Calculations on an ordered monolayer of the sulfonic acid C6H6O3S (R-SO3H → RSO3* + H*, R = phenyl, H* on a surface anion) on bare RuO2(110) (3.4 molecules per nm², 2 per cell) with rev-vdW-DF2 (remark: this kind of calculation missed its lab check; r2SCAN+rVV10's magnetism here may be an artefact; without spin, though the layer may be magnetic) yield a monolayer thickness (from the uncoated surface's top atom to the molecules', not counting H) of 5.4 Å.
Calculations on an ordered monolayer of the carboxylic acid C5H10O2 (R-COOH → RCOO* + ½ H2, R = butyl) on bare Pt(111) (4.28 molecules per nm², 2 per cell) with rev-vdW-DF2 (remark: this kind of calculation missed its lab check) yield a monolayer thickness (from the uncoated surface's top atom to the molecules', not counting H) of 6.1 Å.
With rev-vdW-DF2, we obtain for an ordered monolayer of the carboxylic acid C12H25NO2 (R-COOH → RCOO* + ½ H2, R = 11-aminoundecyl) on bare RuAl(110) (3.99 molecules per nm², 1 per cell) (remark: this kind of calculation missed its lab check; r2SCAN+rVV10's magnetism here may be an artefact) a monolayer thickness (from the uncoated surface's top atom to the molecules', not counting H) of 13.3 Å.
With rev-vdW-DF2, we obtain for an ordered monolayer of the sulfonic acid C10H5F17O3S (R-SO3H → RSO3* + H*, R = 1H,1H,2H,2H-perfluorodecyl, H* on a surface anion) on pristine AlN(10-10) (2.59 molecules per nm², 2 per cell) (remark: this kind of calculation missed its lab check) a monolayer thickness (from the uncoated surface's top atom to the molecules', not counting H) of 11.7 Å.
Calculations on an ordered monolayer of the amine C10H6F17N (R-NH2 → RNH2*, R = 1H,1H,2H,2H-perfluorodecyl) on clean Ta(110) (3.72 molecules per nm², 2 per cell) with rev-vdW-DF2 (remark: this kind of calculation missed its lab check) yield a monolayer thickness (from the uncoated surface's top atom to the molecules', not counting H) of 14.9 Å.
With rev-vdW-DF2, we obtain for an ordered monolayer of the sulfonic acid C6H6O3S (R-SO3H → RSO3* + H*, R = phenyl, H* on a surface anion) on bare α-Al2O3(1-102) (2.74 molecules per nm², 2 per cell) (remark: this kind of calculation missed its lab check) a monolayer thickness (from the uncoated surface's top atom to the molecules', not counting H) of 5.0 Å.
Calculations on an ordered monolayer of the sulfonic acid C18H38O3S (R-SO3H → RSO3* + ½ H2, R = octadecyl) on bare TiN(100) (3.2 molecules per nm², 2 per cell) with rev-vdW-DF2 (remark: this kind of calculation missed its lab check) yield a monolayer thickness (from the uncoated surface's top atom to the molecules', not counting H) of 15.9 Å.
With rev-vdW-DF2, we obtain for an ordered monolayer of the carboxylic acid C19H38O2 (R-COOH → RCOO* + ½ H2, R = octadecyl) on bare θ-TaN(0001), ending in Ta (3.84 molecules per nm², 2 per cell) (remark: this kind of calculation missed its lab check; a carboxylate has bent over, and binds through its carbon too; a packing with broken molecules is lower, so the layer may not last) a monolayer thickness (from the uncoated surface's top atom to the molecules', not counting H) of 17.7 Å.
Calculations on an ordered monolayer of the thiol C12H10S (R-SH → RS* + ½ H2, R = biphenyl-4-yl) on clean Ni(111) (3.21 molecules per nm², 1 per cell) with rev-vdW-DF2 (remark: this kind of calculation missed its lab check) yield a monolayer thickness (from the uncoated surface's top atom to the molecules', not counting H) of 7.6 Å.
Calculations on an ordered monolayer of the silanetriol C11H26O3Si (O-H* + R-Si(OH)3 → O-Si(OH)2R* + H2O, R = undecyl) on 4H-SiC(0001), with one OH on each top Si atom (3.49 molecules per nm², 2 per cell) with rev-vdW-DF2 (remark: this kind of calculation missed its lab check; on the hexagonally stacked one of this polytype's two terraces; the silanes aren't cross-linked) yield a monolayer thickness (from the uncoated surface's top atom to the molecules', not counting H) of 11.1 Å.
With rev-vdW-DF2, we obtain for an ordered monolayer of the phosphonic acid C8H19O3P (R-PO(OH)2 → RPO3H* + ½ H2, R = octyl) on clean Re(0001) (3.81 molecules per nm², 1 per cell) (remark: this kind of calculation missed its lab check) a monolayer thickness (from the uncoated surface's top atom to the molecules', not counting H) of 9.9 Å.
Calculations on an ordered monolayer of the thiol C10H5F17S (R-SH → RS* + H*, R = 1H,1H,2H,2H-perfluorodecyl, H* on a surface anion) on bare GeO2(110) in the rutile structure (2.8 molecules per nm², 1 per cell) with rev-vdW-DF2 (remark: this kind of calculation missed its lab check; sensitive to the slab's thickness) yield a monolayer thickness (from the uncoated surface's top atom to the molecules', not counting H) of 11.6 Å.
With rev-vdW-DF2, we obtain for an ordered monolayer of the alcohol C12H26O (R-OH → RO* + H*, R = dodecyl, H* on a surface anion) on pristine MgO(100) (4.55 molecules per nm², 2 per cell) (remark: this kind of calculation missed its lab check; protons moved, so the layer isn't quite the equation's product) a monolayer thickness (from the uncoated surface's top atom to the molecules', not counting H) of 14.1 Å.
Calculations on an ordered monolayer of the thiol C10H5F17S (R-SH → RS* + H*, R = 1H,1H,2H,2H-perfluorodecyl, H* on a surface anion) on bare La2O3(0001) in its hexagonal polymorph (2.99 molecules per nm², 2 per cell) with rev-vdW-DF2 (remark: this kind of calculation missed its lab check; includes a rearrangement of the surface) yield a monolayer thickness (from the uncoated surface's top atom to the molecules', not counting H) of 12.8 Å.
With rev-vdW-DF2, we obtain for an ordered monolayer of the thiol C11H25NS (R-SH → RS* + H*, R = 11-aminoundecyl, H* on a surface anion) on bare SnO2(110) in the rutile structure (4.66 molecules per nm², 2 per cell) (remark: this kind of calculation missed its lab check; sensitive to the slab's thickness) a monolayer thickness (from the uncoated surface's top atom to the molecules', not counting H) of 14.5 Å.
Calculations on an ordered monolayer of the thiol C6H6S (R-SH → RS* + H*, R = phenyl, H* on a surface anion) on pristine GaN(10-10) (2.43 molecules per nm², 2 per cell) with rev-vdW-DF2 (remark: this kind of calculation missed its lab check) yield a monolayer thickness (from the uncoated surface's top atom to the molecules', not counting H) of 3.7 Å.
With rev-vdW-DF2, we obtain for an ordered monolayer of the carboxylic acid C12H22O2 (R-COOH → RCOO* + ½ H2, R = undec-10-enyl) on clean Ag(111) (4.63 molecules per nm², 1 per cell) (remark: this kind of calculation missed its lab check) a monolayer thickness (from the uncoated surface's top atom to the molecules', not counting H) of 14.1 Å.
With rev-vdW-DF2, we obtain for an ordered monolayer of the aminosilane C10H16F9NSi (O-H* + R-SiMe2(NMe2) → O-SiMe2R* + HNMe2, R = 1H,1H,2H,2H-perfluorohexyl) on silanol-terminated alpha-quartz SiO2(0001) (9.7 OH nm⁻², all geminal) (1.95 molecules per nm², 2 per cell) (remark: this kind of calculation missed its lab check) a monolayer thickness (from the uncoated surface's top atom to the molecules', not counting H) of 7.8 Å.
With rev-vdW-DF2, we obtain for an ordered monolayer of the alkyne C10H18 (Ge-H* + R-C≡CH → Ge-CH=CHR*, R = octyl) on Ge(111), with one H on each top Ge atom (4.81 molecules per nm², 2 per cell) (remark: this kind of calculation missed its lab check) a monolayer thickness (from the uncoated surface's top atom to the molecules', not counting H) of 11.3 Å.
With rev-vdW-DF2, we obtain for an ordered monolayer of the thiol C11H22S (R-SH → RS* + ½ H2, R = undec-10-enyl) on clean Au(111) (4.58 molecules per nm², 1 per cell) (remark: this kind of calculation missed its lab check; without the metal adatoms that real thiolates bind; without the herringbone reconstruction) a monolayer thickness (from the uncoated surface's top atom to the molecules', not counting H) of 12.9 Å.
Calculations on an ordered monolayer of the carboxylic acid C5H10O2 (R-COOH → RCOO* + ½ H2, R = butyl) on pristine ZrN(100) (4.77 molecules per nm², 1 per cell) with rev-vdW-DF2 (remark: this kind of calculation missed its lab check) yield a monolayer thickness (from the uncoated surface's top atom to the molecules', not counting H) of 7.1 Å.
Calculations on an ordered monolayer of the amine C4H11N (R-NH2 → RNH2*, R = butyl) on bare Ir(111) (3.93 molecules per nm², 1 per cell) with rev-vdW-DF2 (remark: this kind of calculation missed its lab check) yield a monolayer thickness (from the uncoated surface's top atom to the molecules', not counting H) of 5.4 Å.